When the system of one Ne atom and an unsupported 1H-MoSe$_2$ monolayer with one vacant Se site in its upper face (permeation TS) is calculated with RPBE-D3(0) on r2SCAN+rVV10 geometries (remark: bonds of the sheet break open; new bonds form within the sheet), the size of the largest atomic moment that opposes the main one (in its PAW sphere) is 0.29 μB and the size of the largest atomic moment (in its PAW sphere) is 0.29 μB.